First-principles data

[B2GP-PLYP-D3(BJ)//ωB97X-D3(BJ)] gas-phase ion-pair formation e⁻ + CrCp(CO)(NO) → CrCp(NO)⁻ + CO⁺ + e⁻ (remark: not checked against measurements): thermochemical threshold Eth(0 K) = 13.75 eV
[CCSD(T)//ωB97X-D3(BJ)] gas-phase ion-pair formation e⁻ + Si(NEtMe)(OMe)2 → Si(OMe)2⁺ + NEtMe⁻ + e⁻ (remark: not checked against measurements): thermochemical threshold Eth(0 K) = 9.91 eV
[B2GP-PLYP-D3(BJ)//ωB97X-D3(BJ)] gas-phase dissociative ionization e⁻ + La(OH)(OEt)2 → La(OEt)2 + OH⁺ + 2 e⁻ (remark: not checked against measurements): thermochemical threshold Eth(0 K) = 18.02 eV
[B2GP-PLYP-D3(BJ)//ωB97X-D3(BJ)] gas-phase dissociative electron attachment e⁻ + Co(CO)2(NO)(NMe3) → Co(CO)2(NMe3)⁻ + NO (remark: not checked against measurements; the double hybrid and the other functionals disagree): thermochemical threshold Eth(0 K) = -1.59 eV